| formula | symmetry | case | method | remark | result |
|---|---|---|---|---|---|
| gaseous InMe(iPr) | - | name: isopropyl(methyl)indium | G0W0@ωB97X-D3(BJ)//ωB97X-D3(BJ) | not checked against measurements | binding energy of occupied level 13 counted down from the HOMO, degenerate levels counted once 21.3 eV; binding energy of occupied level 14 counted down from the HOMO, degenerate levels counted once 22.2 eV; binding energy of occupied level 15 counted down from the HOMO, degenerate levels counted once 23.6 eV; binding energy of occupied level 16 counted down from the HOMO, degenerate levels counted once 23.9 eV; binding energy of occupied level 17 counted down from the HOMO, degenerate levels counted once 24.6 eV |
| one Cl atom on free-standing graphene with a divacancy whose 4 rim atoms each carry one H | - | - | HSE06-D3(BJ) on r2SCAN+rVV10 geometries | r2SCAN+rVV10 missed the one such barrier measured; the atom probably desorbs more easily than it passes; partly strain, at r2SCAN+rVV10's lattice constant | activation energy for crossing the sheet from the site where it lands 3.97 eV |
| 4H-SiC | No. 186 | Sc–Be defect pair (Sc_Si–Be_Si), minimum-energy configuration at every charge state | DD-r2SCAN | not checked against measurements | defect relaxation volume for q = 0 7.0 Å³; slope of the defect formation energy versus biaxial strain in the (001) plane (tensile positive) for charge state 0 -163 meV/%; minimum ∂E_form/∂ε over orientations, uniaxial tension along [100] with lateral relaxation, charge state 0 -139 meV/%; strain derivative of the defect formation energy for uniaxial stress along [100] (tensile strain positive), charge state 0, maximum over defect orientations 78 meV/% |
| amorphous mixed oxide of indium, gallium and zinc in the atomic proportions 4:2:3 | - | O atom (bonded to 2 In and 2 Zn; 2.70 Å from the defect) at an O vacancy holding one H (charge -1; as H on metal; the missing O was bonded to 2 In and 2 Zn; nearest metals In at 1.7 Å, In at 2.1 Å, Zn at 2.3 Å, Zn at 2.3 Å and In at 3.2 Å) | r2SCAN | not checked against measurements; a learned potential made the glass; metals trap two of the electrons, and in HSE06 such forms are almost never as stable as charge +1; without the cell's charged background, about 0.2 eV higher per unit of positive charge; with the core hole its sign may differ | O 1s binding energy shift without final-state effects, relative to the O average in the defect-free film 0.29 eV; change in the atom's initial-state O 1s binding energy on introducing the defect 0.03 eV |
| clean silicon (001) surface with a 2×1 reconstruction | - | reaction GeH3CH3(g) → GeH2CH3* + H* (dissociative adsorption) at facing atoms of two dimer rows (bare Si and bare Si), cell cross-section 2.36 nm² parallel to the surface | HSE06-D3(BJ)//r2SCAN+rVV10 | not checked against measurements; a state with two lone dangling bonds may have a lower, spin-polarized form | overall reaction energy, from the separated reactants to the product -2.30 eV |
| V_S + H near the interface of amorphous HfO2 on single-layer WS2 | - | distance to interface 1 = 1.5 Å, in 1L-WS2 | TASK | one site in one model; shallow levels aren't counted; the passivant doesn't stay bonded at the defect; its depth differs with its charge | charge state of lowest formation energy for EF at the WS2 monolayer VBM 1 e; thermodynamically stable charge state q at EF = Ec of monolayer WS2 0.00 e |
| Ga vacancy near the interface of Si3N4 on the polar faces of Al0.25Ga0.75N | - | 3.9 Å into Al0.25Ga0.75N from interface 2, N-face Al0.25Ga0.75N (000-1) / Si3N4, 4-fold N coordination | TASK | one site in one model; the same calculation in HSE06 missed its lab check | ε(+1/0) − E_VBM, Al0.25Ga0.75N 0.56 eV |
| reaction Mo((CH3)3CN)2Cl2* → Mo(CH3C(CH2)(CH3)N)((CH3)3CN)Cl2* + H* on Mo(110) precovered with 9.1 CO per nm² | - | 1.75 nm² of surface per periodic cell | harmonic transition-state theory on r2SCAN+rVV10//rev-vdW-DF2 | the same calculation in rev-vdW-DF2 missed its lab check on clean surfaces' barriers; the surface itself rearranges; the layer rearranges into a higher form than its reference, and a lower one may exist; any barrier to entering the layer is left out; may be too fast, as any rise to the separated fragments isn't counted | base-10 logarithm of the reaction probability per incident gas molecule at 300 °C, if not blocked by the layer 0.0 |
| amorphous indium-zinc oxide (2:1 In:Zn) | - | O atom (bonded to 3 In and 1 Zn; 2.96 Å from the defect) at interstitial H (charge -1; as H on metal; nearest metals In at 1.7 Å, Zn at 1.8 Å, In at 2.1 Å, In at 3.3 Å and In at 3.4 Å) | r2SCAN | such values missed their lab check; a learned potential made the glass; usually not the lowest form at this charge | electric quadrupole coupling constant C_Q of the O-17 nucleus -1.04 MHz; asymmetry ηQ of the quadrupole coupling tensor 0.57 |
| pristine m-HfO2(001) | - | ordered monolayer of the alcohol C10H5F17O (R-OH → RO* + H*, R = 1H,1H,2H,2H-perfluorodecyl, H* on a surface anion), 1.9 molecules/nm², 1 per cell | optB88-vdW on rev-vdW-DF2 geometries | this kind of calculation missed its lab check; such changes were mostly too negative; the surface may rebuild to a lower form; the reference surface relaxed to a lower form | work function shift ΔΦ on coating (vacuum-level step, excluding band bending) -0.60 eV |
| rutile GeO2 | - | Al–Al defect pair (Al_Ge–Al_Ge), minimum-energy configuration at every charge state | r2SCAN | the pair may not be bound; not checked against measurements | charge-state -2 relaxation volume, Fermi level pinned to the valence band edge 0.5 Å³; charge-state -2 relaxation volume, Fermi level pinned to the conduction band edge -16.0 Å³; linear strain dependence of the formation energy under in-plane biaxial tension on (001), defect charge -2, Fermi level pinned at the valence band edge -26 meV/%; rate of change of formation energy with axial tensile strain, stress applied along [100] only, charge -2, electron chemical potential at the valence band maximum -7 meV/% |
| reaction Ti(N(CH3)2)2Cl2* + H* → Ti(N(CH3)2)2Cl* + HCl* on Al-terminated Al3Ti(110) precovered with 17.1 H per nm² | - | 1.4 nm² of surface per periodic cell | optB88-vdW//rev-vdW-DF2 | the same calculation in rev-vdW-DF2 missed its lab check on clean surfaces' barriers; the layer rearranges into a higher form than its reference, and a lower one may exist; the search may have missed a lower arrangement of the layer; only an estimate, as no saddle converged | activation barrier from reactants adsorbed at infinite separation 2.37 eV; ΔEa,app (covered − clean), with gas-phase reference states 1.28 eV |